First-principles data

one Cu atom on free-standing monolayer 1H-MoSe2 with one Mo vacancy by RPBE on r2SCAN+rVV10 geometries (remark: not checked against measurements; leaving the opening costs more) -> barrier to cross the sheet from its landing position 0.06 eV, out-of-plane migration barrier through the layer, starting at the deepest site 0.10 eV
single Pd atom on freestanding pristine monolayer 1T-ZrS2 by r2SCAN+rVV10 (remark: not checked against measurements; may not be converged) -> barrier to cross the sheet from its landing position 2.72 eV
isolated Al atom on suspended defect-free single-layer h-BN, strained 6% biaxially in tension by rev-vdW-DF2 on r2SCAN+rVV10 geometries (remark: not checked against measurements) -> barrier to cross the sheet from its landing position 2.84 eV
one Ta atom on a free-standing 1H-MoS2 sheet missing one complete MoS_6 trigonal prism by rev-vdW-DF2 on r2SCAN+rVV10 geometries (remark: not checked against measurements; the empty opening is metastable; leaving the opening costs more) -> barrier to cross the sheet from its landing position 0.78 eV
single Hf atom on free-standing ML 1T-SnS2 with a top-bottom S vacancy pair at the shortest possible separation by RPBE on r2SCAN+rVV10 geometries (remark: not checked against measurements; a trap on the path costs more to leave) -> barrier to cross the sheet from its landing position 1.30 eV
In single atom + V_Se(top) in free-standing 1T-HfSe2 monolayer by RPBE on r2SCAN+rVV10 geometries (remark: not checked against measurements; assumes that the spin changes freely) -> out-of-plane diffusion barrier across the sheet from the top side, from the landing site 2.98 eV, through-layer migration barrier for an atom landing on the lower face, relative to its landing site 2.89 eV
single Cs atom on freestanding monolayer h-BN with a single B vacancy whose 3 rim atoms are exchanged for O by HSE06+rVV10 on r2SCAN+rVV10 geometries (remark: not checked against measurements) -> barrier to cross the sheet from its landing position 7.54 eV
lone indium adatom on suspended monolayer 1H-WSe2 with a tungsten monovacancy by RPBE on r2SCAN+rVV10 geometries (remark: not checked against measurements; a trap on the path costs more to leave; from below, a trap on the path costs more to leave; leaving the opening costs more) -> out-of-plane diffusion barrier across the sheet from the top side, from the landing site 0.46 eV, through-layer migration barrier for an atom landing on the lower face, relative to its landing site 0.46 eV
one Rh atom on free-standing pristine graphene, at 2% biaxial tension by rev-vdW-DF2 on r2SCAN+rVV10 geometries (remark: not checked against measurements) -> barrier to cross the sheet from its landing position 8.05 eV
one hafnium atom on free-standing graphene with a six-atom hole (one ring) whose 6 rim atoms each carry one hydrogen atom by HSE06+rVV10 on r2SCAN+rVV10 geometries (remark: not checked against measurements; a trap on the path costs more to leave) -> barrier to cross the sheet from its landing position 0.95 eV
one Bi atom on free-standing monolayer h-BN with a four-atom hole (one B and its three neighbours) by RPBE on r2SCAN+rVV10 geometries (remark: not checked against measurements) -> barrier to cross the sheet from its landing position 3.46 eV
Sb adatom on free-standing O-doped 1H-WSe2 monolayer (one upper-face Se replaced by O) by RPBE on r2SCAN+rVV10 geometries (remark: not checked against measurements; assumes that the spin changes freely) -> out-of-plane diffusion barrier across the sheet from the top side, from the landing site 5.49 eV, through-layer migration barrier for an atom landing on the lower face, relative to its landing site 5.54 eV
one Ru atom on free-standing monolayer 1T-SnS2 with two S vacancies, one in each face and as close as they can be by r2SCAN+rVV10 (remark: not checked against measurements) -> barrier to cross the sheet from its landing position 1.83 eV
single Mo adatom on suspended graphene containing a H-passivated divacancy, one H on each of its 4 edge atoms by RPBE on r2SCAN+rVV10 geometries (remark: not checked against measurements; a trap on the path costs more to leave) -> barrier to cross the sheet from its landing position 2.27 eV
single Ru atom on freestanding 1H-NbS2 monolayer with one S vacancy in the top S layer by RPBE on rev-vdW-DF2 geometries (remark: not checked against measurements; a trap on the path costs more to leave; from below, a trap on the path costs more to leave) -> out-of-plane diffusion barrier across the sheet from the top side, from the landing site 1.77 eV, through-layer migration barrier for an atom landing on the lower face, relative to its landing site 1.53 eV
Al adatom on free-standing O-doped 1H-MoS2 monolayer (one upper-face S replaced by O) by rev-vdW-DF2 on r2SCAN+rVV10 geometries (remark: not checked against measurements) -> out-of-plane diffusion barrier across the sheet from the top side, from the landing site 4.34 eV, through-layer migration barrier for an atom landing on the lower face, relative to its landing site 3.64 eV
Pd adatom on freestanding h-BN monolayer with a B vacancy, biaxially stretched by 4% by RPBE on r2SCAN+rVV10 geometries (remark: not checked against measurements; leaving the opening costs more) -> barrier to cross the sheet from its landing position 1.15 eV
lone hafnium adatom on suspended monolayer 1H-MoSe2 with a molybdenum monovacancy by HSE06+rVV10 on r2SCAN+rVV10 geometries (remark: not checked against measurements; a trap on the path costs more to leave; leaving the opening costs more; this method shows no barrier at that structure) -> barrier to cross the sheet from its landing position -0.07 eV
single Au adatom on free-standing pristine monolayer 1H-MoS2 under 4% biaxial tensile strain by HSE06+rVV10 on r2SCAN+rVV10 geometries (remark: not checked against measurements) -> barrier to cross the sheet from its landing position 2.31 eV
single Ir atom on freestanding 1H-WSe2 monolayer with two adjacent Se vacancies in the top Se layer by HSE06+rVV10 on r2SCAN+rVV10 geometries (remark: not checked against measurements; from below, a trap on the path costs more to leave) -> out-of-plane diffusion barrier across the sheet from the top side, from the landing site 3.83 eV, through-layer migration barrier for an atom landing on the lower face, relative to its landing site 0.29 eV
one Ru atom on free-standing monolayer 1T-TiS2 with one S vacancy in the upper face by HSE06+rVV10 on r2SCAN+rVV10 geometries (remark: not checked against measurements) -> out-of-plane diffusion barrier across the sheet from the top side, from the landing site 1.13 eV, through-layer migration barrier for an atom landing on the lower face, relative to its landing site 1.24 eV
Li single atom + V_Se(top) + V_Se(bottom), same column, in free-standing 1H-MoSe2 monolayer by rev-vdW-DF2 on r2SCAN+rVV10 geometries (remark: not checked against measurements) -> barrier to cross the sheet from its landing position 3.98 eV
one Sr atom on free-standing monolayer h-BN with a single B vacancy by HSE06+rVV10 on r2SCAN+rVV10 geometries (remark: not checked against measurements; leaving the opening costs more) -> barrier to cross the sheet from its landing position 4.79 eV
one Cr atom on free-standing pristine monolayer 1H-NbS2 by rev-vdW-DF2 (remark: not checked against measurements; assumes that the spin changes freely) -> barrier to cross the sheet from its landing position 2.71 eV